Crystal  Symmetry  System  Functional  Remark  Result
monoclinic HfO2  P21/c  +2% biaxial strain in the (001) plane, other dimensions held  DFT (PBE)  doubtful  E_strained − E_unstrained 13.91 meV atom⁻¹
MoSeTe  P-6m2  +2% biaxial strain in the (0001) plane  rev-vdW-DF2  doubtful  E_strained − E_unstrained 9.500 meV atom⁻¹
tetragonal PbTiO3  -  (001) plane strained biaxially by -1.5%  SCAN  doubtful: the cell isn't fully relaxed  E_strained − E_unstrained 0.340 meV atom⁻¹; average in-plane stress (tensile positive) -1.169 GPa
NbN  I4_1md, tetragonal  (001) plane strained biaxially by -2.25%  PET-OMAD-S (machine-learned potential)  -  E_strained − E_unstrained 24.39 meV atom⁻¹; average in-plane stress (tensile positive) -17.12 GPa